Calculated properties

compound & space group & system & theory & remark & axial component b of the ¹⁰⁷Ag hyperfine tensor (A$_∥$ = A$_{iso}$ + 2b) [MHz] \\
\hline
wurtzite GaN & P63mc & Ag on Ga's site, charge +1, spin 3/2, about C3v symmetry, nucleus: Ag with 4 N at 2.14 Å, part of the defect and with the most spin & DD-PBE0 on HSE06 geometries & transition-metal guests' couplings missed their lab check; the orbital term is left out, and may be large & -0.28 \\
β-Ga$_2$O$_3$ & - & Ag$_{Ga}$ defect, charge 0, spin 1, on the Ga site with 6 O at a mean 2.00 Å, about Cs symmetry, nucleus: Ag with 6 O at 2.08 to 2.18 Å, part of the defect and with the most spin & r2SCAN on HSE06 geometries & transition-metal guests' couplings missed their lab check; the orbital term is left out, and may be large & 2.68 \\